Simulation summary

Q: What does DFT-PBE give for pyrochlore Lu₂O₇Ti₂?
A: The calculated E_g^dir is 2.671 eV.

Q: What does DFT-PBE give for C₂HfTa (C2/m)?
A: The average Hf-site bond length (6 nearest neighbors) is 2.302 angstrom.

Task: estimate the DFT-PBE result for FPSnZn (P4/mmm).
Answer: single-crystal elastic constant C33 181.0 GPa, single-crystal elastic constant C44 17.26 GPa, Poisson's ratio ν_H in the Hill approximation 0.323, polycrystalline longitudinal sound velocity 3.806 km s⁻¹, polycrystalline transverse sound velocity 1.946 km s⁻¹ and Debye temperature derived from elastic moduli 240.9 K

Task: estimate the LAK result for NbSTaTe₃ (P3m1).
Answer: electronic density of states near the Fermi level (within about 0.2 eV) 0.936 states/eV per atom